{"formula": "gaseous W(CO)5(thf)", "case": "name: pentacarbonyl(tetrahydrofuran)tungsten", "xc": "binary-encounter-Bethe (BEB) theory on Hartree-Fock orbitals with an ωB97M-V threshold", "remark": "not checked against measurements; its ionization threshold is unsure", "maximum total electron-impact ionization cross section [Å²]": 29.2, "electron energy E_max at peak ionization cross section [eV]": 86}
{"formula": "gaseous SiH2(py)", "case": "name: dihydrido(pyridine)silicon", "xc": "binary-encounter-Bethe (BEB) theory on Hartree-Fock orbitals with an ωB97M-V threshold", "remark": "this method missed its lab check", "maximum total electron-impact ionization cross section [Å²]": 16.5}